Formula & Space group & Theory & Bulk modulus B [GPa] \\
\hline
Ba3Hg4Pb7 & C2/m & DFT (r2SCAN) & 36 \\